Relaxed structures from a DFT study of interstitial Zn at the Ga core of the 30° Shockley partial in GaSb (F-43m)

They can include metastable forms and reference structures, such as a clean host or a free molecule. Learned potentials proposed many of the starting structures, and made any amorphous part.

The defect in the dipole's cell (Ga288Sb288Zn, charge +1, net moment 1 μB), relaxed in r2SCAN:
577
Lattice="23.1983 -21.2788 1.0439 21.9976 21.2788 -0.9209 0 0 17.3492" pbc="T T T"
Sb 13.516 10.175 -0.386
Ga 31.073 11.064 -0.315
Sb 18.604 6.635 -0.196
Sb 26.124 6.624 -0.162
Ga 21.114 7.509 -0.161
Ga 28.616 7.508 -0.22
Sb 21.085 10.164 -0.177
Sb 28.589 10.157 -0.226
Ga 16.042 11.047 -0.249
Ga 23.591 11.045 -0.171
Sb 16.071 13.713 -0.223
Ga 26.092 14.586 -0.166
Sb 23.703 3.082 -0.075
Ga 18.671 3.981 -0.124
Ga 26.192 3.973 -0.102
Sb 23.593 13.7 -0.135
Ga 18.596 14.587 -0.146
Sb 18.662 17.246 -0.058
Sb 26.121 17.241 -0.087
Ga 21.185 18.149 -0.03
Ga 16.462 0.447 0.06
Ga 23.825 0.43 0.058
Sb 14.019 -0.485 0.15
Ga 14.037 -3.147 0.304
Ga 29.056 -3.115 0.273
Sb 31.689 -7.512 0.438
Ga 11.61 -6.83 0.499
Ga 34.21 -6.594 0.544
Sb 11.628 -4.217 0.508
Sb 34.226 -3.908 0.454
Sb 9.079 -7.584 0.639
Ga 6.609 -3.133 0.771
Ga 36.768 -3.076 0.907
Sb 6.651 -0.456 0.932
Ga 4.216 0.478 1.043
Sb 44.605 -0.463 1.179
Ga 42.136 0.448 1.241
Sb 36.914 -0.41 1.34
Sb 4.568 3.119 1.302
Ga 7.124 3.985 1.374
Sb 7.18 6.646 1.479
Ga 37.324 4.051 1.596
Sb 37.35 6.689 1.646
Ga 9.716 7.494 1.693
Sb 12.36 3.041 1.832
Sb 34.835 3.189 1.793
Ga 32.354 7.566 1.797
Sb 32.341 10.203 1.825
Ga 12.256 11.086 1.758
Sb 14.811 6.632 1.864
Sb 29.881 6.639 1.939
Sb 17.311 10.172 1.934
Sb 10.368 -0.678 2.003
Ga 14.866 3.972 1.951
Ga 29.93 3.987 2.011
Sb 22.371 6.623 2.017
Ga 17.328 7.513 1.957
Ga 24.871 7.504 2.008
Sb 24.84 10.157 1.994
Ga 19.827 11.048 1.989
Ga 27.338 11.037 1.951
Sb 19.842 13.706 2.027
Sb 27.331 13.687 1.984
Ga 22.352 14.592 2.045
Sb 32.514 -0.451 2.137
Sb 19.94 3.089 2.07
Sb 27.452 3.087 2.071
Ga 22.44 3.97 2.082
Sb 22.404 17.249 2.132
Ga 24.911 18.148 2.11
Sb 25.115 -0.461 2.224
Ga 20.095 0.44 2.246
Ga 27.598 0.436 2.193
Ga 22.773 -17.265 2.344
Sb 17.609 -0.453 2.29
Ga 12.736 0.434 2.263
Sb 20.269 -18.167 2.375
Sb 22.836 -14.611 2.426
Ga 25.347 -13.727 2.439
Ga 22.829 -6.646 2.441
Sb 22.767 -3.992 2.373
Ga 17.754 -3.106 2.396
Ga 25.269 -3.112 2.381
Ga 17.849 -13.713 2.486
Sb 17.852 -11.063 2.516
Sb 25.369 -11.069 2.473
Ga 20.351 -10.18 2.471
Ga 27.885 -10.192 2.521
Sb 20.327 -7.528 2.455
Sb 27.876 -7.532 2.497
Ga 15.315 -6.664 2.534
Sb 15.273 -4.01 2.482
Sb 30.348 -3.986 2.487
Ga 32.862 -3.079 2.547
Ga 30.392 -6.649 2.581
Ga 10.338 -3.267 2.614
Sb 32.941 -11.103 2.688
Ga 12.849 -10.222 2.657
Sb 12.835 -7.581 2.691
Sb 35.478 -7.513 2.748
Ga 7.825 -6.716 2.825
Ga 34.809 0.697 2.82
Sb 7.842 -4.074 2.885
Ga 38.009 -6.659 2.976
Ga 8.112 0.449 2.992
Sb 38.066 -3.991 3.061
Ga 40.616 -3.131 3.159
Sb 3.055 -0.463 3.216
Ga 0.585 0.454 3.281
Sb 40.871 -0.472 3.377
Ga 38.41 0.435 3.496
Sb 8.433 3.065 3.529
Sb 38.536 3.109 3.725
Ga 36.113 7.556 3.839
Ga 10.999 3.88 3.924
Sb 10.995 6.571 3.895
Ga 33.61 4.15 3.974
Sb 33.594 6.762 3.967
Ga 13.515 7.495 4.007
Sb 13.517 10.174 3.955
Ga 31.091 11.055 4.019
Sb 18.597 6.627 4.143
Ga 28.628 7.519 4.115
Sb 28.596 10.168 4.109
Ga 16.039 11.058 4.088
Sb 16.06 13.726 4.118
Sb 16.151 3.087 4.163
Sb 31.193 3.093 4.163
Ga 18.665 3.971 4.218
Ga 26.197 3.972 4.236
Sb 26.136 6.625 4.173
Ga 21.108 7.506 4.178
Sb 21.086 10.162 4.16
Ga 23.592 11.047 4.167
Sb 23.604 13.704 4.201
Ga 18.584 14.594 4.196
Ga 26.107 14.592 4.17
Sb 26.158 17.251 4.247
Ga 31.275 0.42 4.332
Sb 23.709 3.084 4.261
Sb 18.641 17.253 4.289
Ga 21.161 18.149 4.312
Sb 21.387 -0.455 4.403
Sb 28.808 -0.462 4.401
Ga 16.294 0.443 4.43
Ga 23.869 0.434 4.384
Sb 24.002 -18.162 4.506
Ga 26.524 -17.263 4.523
Ga 21.508 -3.106 4.533
Sb 13.793 -0.479 4.545
Ga 19.032 -17.266 4.561
Sb 19.085 -14.611 4.638
Sb 26.596 -14.607 4.612
Ga 21.587 -13.723 4.603
Sb 21.6 -11.067 4.637
Ga 24.106 -10.186 4.637
Sb 24.088 -7.53 4.62
Ga 26.598 -6.656 4.65
Ga 19.076 -6.648 4.626
Sb 19.017 -3.996 4.563
Sb 26.54 -4 4.573
Ga 14.011 -3.128 4.645
Ga 29.046 -3.108 4.619
Ga 29.12 -13.729 4.681
Sb 29.156 -11.065 4.705
Ga 16.605 -10.185 4.697
Sb 16.583 -7.536 4.688
Sb 14.119 -11.091 4.79
Ga 31.682 -10.187 4.829
Sb 31.695 -7.509 4.775
Ga 11.547 -6.654 4.846
Sb 34.243 -3.89 4.783
Ga 34.217 -6.58 4.876
Sb 11.524 -3.984 4.86
Sb 9.072 -7.577 4.976
Ga 6.669 -3.146 5.102
Ga 36.813 -3.1 5.238
Sb 6.918 -0.48 5.209
Ga 4.419 0.45 5.334
Ga 34.887 0.693 5.352
Sb 44.507 -0.461 5.54
Ga 42.029 0.451 5.615
Sb 4.596 3.108 5.629
Sb 37.192 -0.476 5.674
Ga 7.139 3.977 5.692
Sb 7.192 6.642 5.804
Ga 37.35 4.072 5.919
Sb 37.365 6.705 5.988
Ga 9.723 7.494 6.024
Sb 34.873 3.224 6.081
Ga 12.255 11.092 6.094
Sb 12.321 3.023 6.189
Sb 14.798 6.616 6.208
Ga 32.352 7.569 6.172
Sb 32.341 10.206 6.178
Ga 14.847 3.949 6.296
Ga 29.928 3.988 6.316
Sb 29.878 6.64 6.277
Ga 17.319 7.505 6.294
Ga 24.874 7.502 6.341
Sb 17.307 10.167 6.267
Sb 24.84 10.154 6.33
Ga 19.825 11.044 6.324
Ga 27.337 11.032 6.29
Sb 27.326 13.681 6.327
Sb 19.947 3.089 6.405
Sb 27.451 3.086 6.412
Ga 22.445 3.97 6.419
Sb 22.375 6.623 6.352
Sb 19.844 13.703 6.357
Ga 22.355 14.592 6.376
Ga 24.919 18.155 6.432
Sb 32.712 -0.4 6.451
Ga 20.122 0.44 6.545
Sb 22.412 17.25 6.456
Sb 17.643 -0.458 6.562
Sb 25.096 -0.461 6.584
Ga 27.573 0.434 6.56
Sb 20.248 -18.165 6.717
Ga 22.759 -17.265 6.684
Sb 22.766 -3.992 6.717
Ga 17.757 -3.11 6.721
Ga 25.266 -3.112 6.722
Sb 22.828 -14.61 6.765
Ga 17.86 -13.702 6.823
Ga 25.339 -13.719 6.779
Sb 25.369 -11.062 6.81
Ga 20.354 -10.176 6.812
Sb 20.327 -7.524 6.8
Sb 27.885 -7.522 6.833
Ga 22.828 -6.645 6.783
Sb 15.277 -4.015 6.801
Sb 30.371 -3.966 6.819
Ga 12.569 0.418 6.763
Sb 17.856 -11.055 6.858
Ga 27.886 -10.184 6.861
Ga 15.321 -6.667 6.859
Ga 30.403 -6.633 6.915
Ga 32.887 -3.041 6.873
Sb 32.943 -11.104 7.024
Ga 12.85 -10.226 6.958
Sb 12.839 -7.587 6.955
Sb 35.472 -7.505 7.088
Ga 10.308 -3.262 7.138
Ga 7.819 -6.728 7.169
Ga 38.003 -6.657 7.33
Sb 7.818 -4.089 7.258
Sb 38.049 -3.992 7.432
Ga 40.593 -3.121 7.512
Sb 3.103 -0.453 7.474
Ga 7.94 0.476 7.497
Ga 0.627 0.456 7.554
Sb 10.291 -0.671 7.751
Sb 40.782 -0.457 7.782
Ga 38.306 0.487 7.929
Sb 8.394 3.087 7.885
Sb 38.517 3.143 8.078
Sb 10.984 6.578 8.237
Ga 36.11 7.571 8.179
Ga 10.977 3.892 8.273
Ga 33.627 4.032 8.303
Sb 33.622 6.681 8.302
Ga 13.508 7.499 8.345
Sb 13.515 10.178 8.29
Sb 28.591 10.155 8.447
Ga 16.042 11.049 8.425
Ga 31.075 11.061 8.356
Sb 16.169 3.084 8.498
Sb 31.171 3.121 8.493
Sb 18.604 6.635 8.478
Sb 26.128 6.622 8.513
Ga 21.113 7.51 8.513
Ga 28.62 7.505 8.454
Sb 21.085 10.165 8.497
Ga 23.591 11.045 8.503
Sb 16.07 13.714 8.452
Sb 23.592 13.701 8.539
Ga 18.594 14.591 8.527
Ga 26.092 14.586 8.508
Ga 31.379 0.479 8.596
Sb 23.707 3.081 8.601
Ga 18.671 3.982 8.551
Ga 26.198 3.97 8.575
Sb 18.661 17.249 8.614
Sb 26.12 17.241 8.586
Ga 21.183 18.151 8.643
Sb 28.898 -0.453 8.708
Ga 16.46 0.447 8.735
Ga 23.835 0.43 8.736
Sb 24.01 -18.162 8.833
Ga 26.533 -17.266 8.847
Sb 14.018 -0.485 8.825
Sb 21.344 -0.453 8.753
Ga 19.025 -17.263 8.908
Sb 26.601 -14.609 8.939
Ga 21.585 -13.722 8.944
Sb 19.004 -3.989 8.903
Sb 26.552 -3.991 8.908
Ga 21.498 -3.104 8.872
Sb 19.082 -14.608 8.98
Ga 29.127 -13.739 9.01
Sb 21.604 -11.066 8.975
Sb 29.157 -11.072 9.039
Ga 16.596 -10.184 9.036
Ga 24.11 -10.182 8.976
Sb 16.568 -7.533 9.029
Sb 24.096 -7.526 8.957
Ga 19.063 -6.643 8.966
Ga 26.606 -6.648 8.986
Ga 14.037 -3.148 8.978
Ga 29.062 -3.103 8.951
Sb 14.097 -11.061 9.13
Sb 31.69 -7.509 9.114
Sb 34.227 -3.886 9.125
Ga 31.68 -10.188 9.165
Ga 11.61 -6.83 9.173
Ga 34.208 -6.574 9.218
Sb 11.629 -4.217 9.182
Sb 9.08 -7.586 9.312
Ga 6.609 -3.134 9.445
Ga 36.776 -3.051 9.596
Sb 6.65 -0.456 9.604
Ga 4.214 0.478 9.714
Sb 44.6 -0.461 9.849
Ga 42.128 0.448 9.912
Sb 4.567 3.119 9.976
Ga 7.123 3.986 10.048
Sb 36.959 -0.403 10.056
Sb 7.18 6.647 10.153
Ga 37.323 4.062 10.288
Sb 37.359 6.698 10.326
Ga 9.716 7.496 10.368
Ga 12.255 11.093 10.432
Sb 12.36 3.041 10.506
Sb 34.834 3.236 10.494
Sb 14.811 6.632 10.538
Ga 32.356 7.571 10.473
Sb 32.341 10.208 10.5
Ga 14.866 3.972 10.625
Sb 29.885 6.64 10.614
Ga 17.328 7.513 10.631
Sb 17.311 10.172 10.607
Ga 27.338 11.037 10.624
Sb 10.367 -0.678 10.677
Sb 19.94 3.089 10.743
Sb 27.461 3.087 10.749
Ga 29.94 3.987 10.684
Sb 22.372 6.623 10.69
Ga 24.872 7.504 10.681
Sb 24.841 10.157 10.668
Ga 19.827 11.049 10.663
Sb 19.842 13.707 10.699
Sb 27.331 13.687 10.657
Ga 22.352 14.593 10.719
Sb 32.521 -0.438 10.841
Ga 22.441 3.97 10.755
Sb 22.404 17.25 10.805
Ga 24.91 18.149 10.783
Sb 25.136 -0.457 10.9
Ga 12.735 0.434 10.937
Ga 20.095 0.441 10.918
Ga 27.63 0.436 10.868
Sb 20.266 -18.166 11.049
Ga 22.77 -17.265 11.018
Sb 22.772 -3.988 11.049
Sb 17.609 -0.452 10.964
Sb 22.835 -14.611 11.1
Ga 25.347 -13.726 11.114
Sb 25.37 -11.069 11.147
Ga 20.354 -10.176 11.146
Sb 20.331 -7.524 11.13
Ga 22.832 -6.642 11.116
Ga 17.755 -3.105 11.071
Ga 25.274 -3.108 11.057
Ga 17.853 -13.704 11.164
Sb 17.856 -11.057 11.192
Ga 27.885 -10.19 11.196
Sb 27.877 -7.53 11.171
Ga 15.315 -6.662 11.209
Sb 15.274 -4.009 11.156
Sb 30.352 -3.983 11.162
Ga 32.861 -3.061 11.222
Ga 34.826 0.708 11.245
Ga 12.85 -10.219 11.333
Ga 30.392 -6.645 11.255
Ga 10.337 -3.267 11.288
Sb 32.941 -11.102 11.363
Sb 12.836 -7.579 11.366
Sb 35.476 -7.504 11.422
Ga 7.825 -6.717 11.497
Sb 7.842 -4.075 11.558
Ga 38.01 -6.662 11.654
Sb 38.069 -3.999 11.737
Ga 8.11 0.449 11.665
Ga 40.617 -3.131 11.835
Sb 3.055 -0.462 11.888
Ga 0.585 0.455 11.951
Sb 40.895 -0.476 12.063
Ga 38.432 0.396 12.163
Sb 8.433 3.064 12.203
Sb 38.542 3.086 12.397
Ga 36.116 7.565 12.514
Ga 10.999 3.879 12.598
Sb 10.995 6.57 12.569
Sb 13.517 10.174 12.627
Ga 33.628 4.179 12.66
Sb 33.594 6.784 12.65
Ga 13.515 7.495 12.681
Ga 31.09 11.057 12.694
Sb 16.151 3.087 12.837
Sb 31.211 3.11 12.84
Sb 18.597 6.628 12.817
Sb 26.136 6.626 12.847
Ga 28.627 7.521 12.786
Sb 21.086 10.163 12.834
Sb 28.596 10.17 12.783
Ga 23.592 11.047 12.84
Ga 16.04 11.054 12.764
Sb 16.062 13.72 12.793
Ga 26.107 14.592 12.844
Sb 23.709 3.085 12.934
Ga 18.664 3.972 12.892
Ga 26.197 3.972 12.907
Ga 21.108 7.507 12.851
Sb 23.604 13.704 12.874
Ga 18.586 14.589 12.871
Sb 26.157 17.251 12.921
Ga 31.309 0.442 13.031
Sb 18.644 17.247 12.962
Ga 21.163 18.148 12.988
Sb 21.389 -0.453 13.074
Sb 28.834 -0.451 13.094
Ga 16.293 0.443 13.103
Ga 23.87 0.435 13.051
Sb 24.002 -18.162 13.179
Ga 19.027 -17.269 13.237
Ga 26.524 -17.262 13.197
Sb 19.018 -3.994 13.237
Sb 26.548 -3.995 13.249
Ga 21.509 -3.105 13.206
Sb 13.792 -0.479 13.219
Sb 19.087 -14.613 13.312
Sb 26.597 -14.606 13.286
Ga 21.588 -13.723 13.278
Sb 21.601 -11.066 13.311
Ga 24.108 -10.183 13.312
Sb 24.091 -7.528 13.295
Ga 26.601 -6.651 13.325
Ga 19.077 -6.645 13.3
Ga 14.01 -3.128 13.319
Ga 29.054 -3.099 13.294
Ga 29.121 -13.728 13.355
Sb 29.157 -11.063 13.379
Ga 16.608 -10.18 13.372
Sb 16.584 -7.533 13.363
Sb 31.697 -7.505 13.449
Sb 14.122 -11.083 13.466
Ga 31.682 -10.184 13.504
Ga 11.547 -6.652 13.52
Sb 11.523 -3.983 13.535
Sb 34.244 -3.878 13.46
Ga 34.215 -6.569 13.552
Sb 9.072 -7.575 13.651
Ga 6.669 -3.147 13.776
Ga 34.936 0.72 13.76
Ga 36.818 -3.091 13.909
Sb 6.917 -0.481 13.883
Ga 4.418 0.45 14.008
Sb 44.522 -0.463 14.218
Ga 42.051 0.45 14.288
Sb 4.596 3.108 14.303
Sb 37.194 -0.471 14.351
Ga 7.138 3.977 14.367
Sb 7.191 6.641 14.478
Ga 37.354 4.066 14.582
Sb 37.368 6.701 14.659
Ga 9.723 7.494 14.698
Sb 34.883 3.198 14.751
Ga 32.347 7.58 14.848
Ga 12.256 11.09 14.767
Sb 12.321 3.022 14.863
Sb 14.798 6.615 14.881
Sb 17.308 10.165 14.942
Sb 32.339 10.214 14.857
Ga 14.847 3.949 14.97
Ga 29.923 3.996 14.98
Sb 22.374 6.623 15.026
Sb 29.874 6.647 14.952
Ga 17.319 7.503 14.969
Ga 24.873 7.503 15.014
Sb 24.839 10.155 15.005
Ga 19.826 11.042 14.999
Ga 27.336 11.032 14.964
Sb 19.846 13.7 15.033
Sb 27.325 13.681 15.002
Sb 19.946 3.089 15.079
Sb 27.447 3.09 15.085
Ga 22.444 3.971 15.091
Ga 22.356 14.591 15.051
Sb 22.413 17.248 15.132
Ga 24.92 18.154 15.108
Sb 17.643 -0.457 15.235
Sb 32.833 -0.355 15.199
Ga 20.121 0.441 15.216
Ga 27.554 0.437 15.224
Sb 25.084 -0.463 15.254
Sb 20.254 -18.165 15.389
Ga 22.763 -17.263 15.359
Sb 22.831 -14.608 15.44
Sb 22.765 -3.992 15.391
Ga 17.757 -3.109 15.395
Ga 25.265 -3.113 15.394
Ga 12.569 0.418 15.438
Ga 17.861 -13.703 15.495
Ga 25.342 -13.717 15.453
Sb 17.857 -11.055 15.532
Sb 25.372 -11.059 15.484
Ga 20.355 -10.176 15.486
Ga 27.89 -10.178 15.535
Sb 20.327 -7.524 15.474
Sb 27.891 -7.515 15.508
Ga 15.321 -6.666 15.534
Ga 22.828 -6.646 15.457
Sb 15.276 -4.014 15.476
Sb 30.387 -3.948 15.493
Ga 12.849 -10.223 15.633
Sb 12.839 -7.584 15.631
Ga 30.411 -6.62 15.588
Ga 32.911 -3.023 15.566
Sb 32.943 -11.104 15.698
Sb 35.473 -7.508 15.758
Ga 7.819 -6.727 15.844
Ga 10.307 -3.262 15.814
Sb 7.818 -4.088 15.933
Ga 38.005 -6.662 16.003
Sb 38.053 -3.997 16.097
Ga 40.6 -3.13 16.186
Sb 3.108 -0.454 16.151
Ga 0.633 0.455 16.232
Ga 7.939 0.475 16.172
Sb 10.291 -0.67 16.426
Sb 40.811 -0.468 16.456
Ga 38.345 0.48 16.573
Sb 8.394 3.087 16.559
Sb 38.525 3.138 16.744
Ga 36.11 7.569 16.845
Ga 10.977 3.891 16.948
Sb 10.984 6.577 16.911
Ga 33.616 4.027 16.954
Sb 33.621 6.68 16.973
Ga 13.509 7.497 17.019
Sb 16.169 3.084 17.173
Sb 31.157 3.125 17.162
Ga 31.308 0.478 17.263
Zn 34.641 0.581 17.279
Sb 21.337 -0.454 17.426
Sb 28.847 -0.468 17.38
Sb 24.012 -18.163 17.508
Ga 26.534 -17.266 17.522
Ga 21.496 -3.105 17.545
Ga 19.033 -17.265 17.581
Sb 26.601 -14.609 17.614
Ga 21.585 -13.724 17.618
Sb 21.603 -11.068 17.649
Sb 24.094 -7.53 17.631
Ga 19.062 -6.645 17.64
Sb 19.003 -3.991 17.577
Sb 26.547 -3.997 17.582
Sb 19.082 -14.61 17.652
Ga 29.127 -13.74 17.685
Sb 29.157 -11.073 17.714
Ga 16.595 -10.185 17.709
Ga 24.11 -10.185 17.651
Sb 16.567 -7.534 17.704
Ga 26.604 -6.652 17.66
Sb 14.096 -11.063 17.803
Ga 31.679 -10.191 17.839
